Computed values

DD-PBE0 on HSE06 geometries gives a platinum interstitial defect (Pt(i)) in gallium nitride (charge +1, spin 1/2, about C1 symmetry, nucleus: Ga with 4 N at 1.89 to 2.05 Å and 1 Pt at 2.48 Å, 2.48 Å from the atom with the most spin) (remark: the isotropic part lacks core polarization) an isotropic ⁶⁹Ga hyperfine coupling a of -89.0 MHz and an axial ⁶⁹Ga hyperfine coupling b (A∥ = a + 2b) of -2.55 MHz.
r2SCAN predicts that a Ge vacancy near the interface of coherently strained Ge on Si(001) (depth 3.6 Å in Ge (interface 1), site coordinated by 4 Ge) (remark: one site in one model; shallow levels aren't counted) has a stable charge with the Fermi level at the VBM of Ge of -1 e and a stable charge with the Fermi level at the CBM of Ge of -2 e.
HSE06 predicts that yttrium-site tin (Sn(Y)) in C-type yttrium oxide (at the Y site with 6 O neighbors (average distance 2.28 Å), spin moment 0 μB in the -1 charge state and 1 μB in the -2 charge state) (remark: one charge is never the lowest (negative U)) has a transition level above valence band (-1/-2) of 5.38 eV and a transition level below conduction band (-1/-2) of 0.28 eV.
PBE0-D3(BJ)/SMD//B3LYP-D4 predicts that H3PO4-mediated Si–N bond cleavage in the Si(NH2)(OH)2-NH2 cluster model of SiN_x in water (plus 3 explicit H2O, etchant conc. 1 M, proceeding associatively) (remark: this method missed its lab check) has a Gibbs energy of the second intermediate relative to the separated reactants (adduct, 25 °C) of -24.0 kJ/mol and a Gibbs energy of the third intermediate relative to the separated reactants (adduct, 25 °C) of -71.4 kJ/mol.
r2SCAN predicts that a Zn atom (bonded to 3 O; to 4 O without the defect; 2.00 Å from the defect) at an O vacancy holding one H (charge -1; as H on metal; the missing O was bonded to 2 In and 2 Zn; nearest metals Zn at 2.0 Å, In at 2.0 Å, Zn at 2.2 Å, In at 2.4 Å and Zn at 3.1 Å) in amorphous indium gallium zinc oxide with an atomic ratio of In:Ga:Zn = 5:1:6 (remark: such values missed their lab check; a learned potential made the glass; it may ionize in a larger cell; metals trap two of the electrons, and in HSE06 such forms are almost never as stable as charge +1) has a quadrupole coupling C_Q of ⁶⁷Zn of -15.0 MHz and a field-gradient asymmetry η of 0.61.
DD-r²SCAN predicts that indium-site silver (Ag(In)) in bixbyite indium oxide (In site type: 6 × O at mean 2.19 Å, spin polarization 1 μB at q = +1 and 0 μB at q = 0, metastable minimum used for q = +1) (remark: such values missed their lab check) has a relaxation energy (charge +1, from the geometry of charge 0) of 0.70 eV, a Huang Rhys factor (charge +1, from the geometry of charge 0) of 18, an effective phonon energy (charge +1, along the +1/0 configuration coordinate) of 33 meV, a relaxation energy (charge 0, from the geometry of charge +1) of 0.82 eV, a Huang Rhys factor (charge 0, from the geometry of charge +1) of 21 and an effective phonon energy (charge 0, along the +1/0 configuration coordinate) of 33 meV.
HSE06 gives the scandium-fluorine pair (Sc(Zr)–F(O)) in m-zirconia (lowest-energy configuration for each charge state) (remark: the supercell may bias an open shell's anisotropy; not checked against measurements) a lowest principal value of the elastic dipole (positive if it expands the crystal) (charge +1, Fermi level at the valence band top) of -0.1 eV, a middle principal value of the elastic dipole (positive if it expands the crystal) (charge +1, Fermi level at the valence band top) of 0.2 eV and a highest principal value of the elastic dipole (positive if it expands the crystal) (charge +1, Fermi level at the valence band top) of 1.7 eV.
r2SCAN predicts that an In atom (neighbours O at 2.09, 2.16, 2.21, 2.24 and 2.25 Å; H at 1.97 Å; nearest metal In at 3.19 Å; 1.97 Å from the defect) at an O vacancy with one H 3.7 Å away (charge 0; as H on metal; the missing O was bonded to 2 In and 1 Ga; the metals nearest to the vacant site are In at 2.0 Å, Zn at 2.2 Å, Zn at 2.6 Å, Zn at 2.7 Å and Ga at 2.9 Å) in melt-quenched amorphous InGaZnO4 (quench rate 270 K/ps) (remark: not checked against measurements; a learned potential made the glass; it may ionize in a larger cell; this method's Ga and In couplings were 30 to 70% too small in two measured radicals; the isotropic part lacks core polarization) has an isotropic ¹¹⁵In hyperfine coupling of 46.3 MHz, a principal ¹¹⁵In hyperfine value (smallest in size) of 40.8 MHz, a principal ¹¹⁵In hyperfine value (middle in size) of 41.9 MHz and a principal ¹¹⁵In hyperfine value (largest in size) of 56.3 MHz.
r²SCAN+rVV10 on rescaled r²SCAN geometries gives the V_B–C complex in titanium diboride (space group P6/mmm) (remark: not checked against measurements) a log10 of the vacancies per host atom needed to trap half of the C (100 °C) of -109.1, a log10 of the vacancies per host atom needed to trap half of the C (400 °C) of -60.2 and a log10 of the vacancies per host atom needed to trap half of the C (800 °C) of -37.6.
r2SCAN predicts that Mn at the Rh(111)/TaN(0001) coincidence interface with N-terminated WC-type TaN (1.00 nm² of interface per solute atom, surface cell ratio 16:13, relative rotation 13.9°, residual TaN strain 1.5% / 1.5%) (remark: this method missed its lab check; an idealized interface, with no sites tried inside the TaN; the host has moments that may be an artifact; the fracture surfaces are metastable) has a Rice-Wang change in the work of separation per solute atom (negative if embrittling) (solute on the Rh fracture surface) of 0.41 eV and a change in the work of separation per area (solute on the Rh fracture surface) of 0.07 J/m².
r²SCAN on r²SCAN+rVV10 geometries gives a free-standing (111) film of 5 cation layers cut from cubic (Fm-3m) HfO2 (with 2 × (O replaced by NH) on each face per 44 Å² cell) (remark: not checked against measurements) an energy of the crystal that it was cut from relative to the bulk monoclinic (P21/c) phase of 233.2 meV per cation.
r²SCAN on HSE06 geometries gives the germanium-fluorine pair (Ge(La)–F(O)) in A-type lanthanum oxide (charge +1, spin 1/2, on the O site with 6 La at a mean 2.73 Å, about Cs symmetry, nucleus: La with 6 O at 2.33 to 2.69 Å and 1 F at 2.69 Å, 3.97 Å from the atom with the most spin, mean of 2 alike) (remark: this charge is never the stable one; the isotropic part lacks core polarization) an isotropic ¹³⁹La hyperfine coupling a of 15.4 MHz and an axial ¹³⁹La hyperfine coupling b (A∥ = a + 2b) of 1.79 MHz.